{"formula": "SmCoGe", "sg": "Pnma", "xc": "r2SCAN", "11 component of the elastic stiffness tensor in Voigt notation [GPa]": 152, "12 component of the elastic stiffness tensor in Voigt notation [GPa]": 37.7, "13 component of the elastic stiffness tensor in Voigt notation [GPa]": 49.4, "22 component of the elastic stiffness tensor in Voigt notation [GPa]": 169, "23 component of the elastic stiffness tensor in Voigt notation [GPa]": 44.4, "33 component of the elastic stiffness tensor in Voigt notation [GPa]": 67.5}
{"formula": "MgZrV₂O₆", "sg": "P1", "xc": "r2SCAN+U", "24 component of the elastic stiffness tensor in Voigt notation [GPa]": 4.1, "25 component of the elastic stiffness tensor in Voigt notation [GPa]": 5.7, "26 component of the elastic stiffness tensor in Voigt notation [GPa]": -6.6, "34 component of the elastic stiffness tensor in Voigt notation [GPa]": 3.5, "35 component of the elastic stiffness tensor in Voigt notation [GPa]": 2.7, "36 component of the elastic stiffness tensor in Voigt notation [GPa]": 0.0}
{"formula": "Pd₄Pt₂Zn", "sg": "C2/m", "xc": "r2SCAN", "44 component of the elastic stiffness tensor in Voigt notation [GPa]": 77.1, "55 component of the elastic stiffness tensor in Voigt notation [GPa]": 44.1, "66 component of the elastic stiffness tensor in Voigt notation [GPa]": 94.8, "15 component of the elastic stiffness tensor in Voigt notation [GPa]": -17.1, "25 component of the elastic stiffness tensor in Voigt notation [GPa]": 6.0, "35 component of the elastic stiffness tensor in Voigt notation [GPa]": 20.2}
{"formula": "Ti₂Pd₄In₃", "sg": "C2/m", "xc": "r2SCAN", "11 component of the elastic stiffness tensor in Voigt notation [GPa]": 142, "12 component of the elastic stiffness tensor in Voigt notation [GPa]": 130, "13 component of the elastic stiffness tensor in Voigt notation [GPa]": 79.4, "22 component of the elastic stiffness tensor in Voigt notation [GPa]": 197, "23 component of the elastic stiffness tensor in Voigt notation [GPa]": 104, "33 component of the elastic stiffness tensor in Voigt notation [GPa]": 184}
{"formula": "AuSb₂O₆", "sg": "P2₁/c", "xc": "r2SCAN", "11 component of the elastic stiffness tensor in Voigt notation [GPa]": 233, "12 component of the elastic stiffness tensor in Voigt notation [GPa]": 127, "13 component of the elastic stiffness tensor in Voigt notation [GPa]": 137, "22 component of the elastic stiffness tensor in Voigt notation [GPa]": 203, "23 component of the elastic stiffness tensor in Voigt notation [GPa]": 109, "33 component of the elastic stiffness tensor in Voigt notation [GPa]": 296}
{"formula": "InZr5S8", "sg": "C2/m", "xc": "r2SCAN", "46 component of the elastic stiffness tensor in Voigt notation [GPa]": 5.2}
{"formula": "ordered Ba₀.₅Ca₀.₅F₂", "sg": "I4₁/amd", "xc": "r2SCAN", "11 component of the elastic stiffness tensor in Voigt notation [GPa]": 124, "12 component of the elastic stiffness tensor in Voigt notation [GPa]": 55.4, "13 component of the elastic stiffness tensor in Voigt notation [GPa]": 45.4, "33 component of the elastic stiffness tensor in Voigt notation [GPa]": 111, "44 component of the elastic stiffness tensor in Voigt notation [GPa]": 26.6, "66 component of the elastic stiffness tensor in Voigt notation [GPa]": 21.3}
{"formula": "TiFeP", "sg": "Pnma", "xc": "r2SCAN", "44 component of the elastic stiffness tensor in Voigt notation [GPa]": 123, "55 component of the elastic stiffness tensor in Voigt notation [GPa]": 111, "66 component of the elastic stiffness tensor in Voigt notation [GPa]": 147}
{"formula": "AgZn₆Al₅", "sg": "C2/m", "xc": "r2SCAN", "46 component of the elastic stiffness tensor in Voigt notation [GPa]": -15.1}
{"formula": "PdGeSeS₂", "sg": "C2/m", "xc": "r2SCAN+rVV10", "11 component of the elastic stiffness tensor in Voigt notation [GPa]": 36.1, "12 component of the elastic stiffness tensor in Voigt notation [GPa]": 11.3, "13 component of the elastic stiffness tensor in Voigt notation [GPa]": 11.8, "22 component of the elastic stiffness tensor in Voigt notation [GPa]": 140, "23 component of the elastic stiffness tensor in Voigt notation [GPa]": 20.1, "33 component of the elastic stiffness tensor in Voigt notation [GPa]": 35.0}
{"formula": "La2Pd3AuZn4", "sg": "P-4m2", "xc": "r2SCAN", "11 component of the elastic stiffness tensor in Voigt notation [GPa]": 113, "12 component of the elastic stiffness tensor in Voigt notation [GPa]": 74.4, "13 component of the elastic stiffness tensor in Voigt notation [GPa]": 96.9, "33 component of the elastic stiffness tensor in Voigt notation [GPa]": 120, "44 component of the elastic stiffness tensor in Voigt notation [GPa]": 20.4, "66 component of the elastic stiffness tensor in Voigt notation [GPa]": 4.5}
{"formula": "MnV₃(PO₄)₄", "sg": "Pm", "xc": "r2SCAN+U", "44 component of the elastic stiffness tensor in Voigt notation [GPa]": 57.8, "55 component of the elastic stiffness tensor in Voigt notation [GPa]": 42.3, "66 component of the elastic stiffness tensor in Voigt notation [GPa]": 33.0, "15 component of the elastic stiffness tensor in Voigt notation [GPa]": -3.2, "25 component of the elastic stiffness tensor in Voigt notation [GPa]": -2.6, "35 component of the elastic stiffness tensor in Voigt notation [GPa]": 4.3}